Calculated properties

Formula  Symmetry  System  Method  Computed band gap [eV]
SrRhZnIn  R3m  (11-20) surface, 8.8 Å film  HSE06  0.00
monoclinic Mo₂P₃  #12  -  LDA  0.00